HfSn₂S₅Se in P3m1, No. 156
functional: HISS
computed band gap: 1.60 eV